{"compound": "Si(110), with one H on each top Si atom", "system": "reaction Si-H* + AsH3 → Si-AsH2* + H2, 1.25 nm² cell", "method": "r2SCAN+rVV10", "H-H distance at the transition state (a bond that the reaction forms) [Å]": 0.94, "As-Si distance at the transition state (a bond that the reaction forms) [Å]": 2.84, "Si-H distance at the transition state (a bond that the reaction breaks) [Å]": 1.83, "As-H distance at the transition state (a bond that the reaction breaks) [Å]": 1.82, "lower bound on the transition state's imaginary frequency [cm-1]": 895, "zero-point correction to the transition-state energy (relative to the separated reactants) [eV]": -0.04}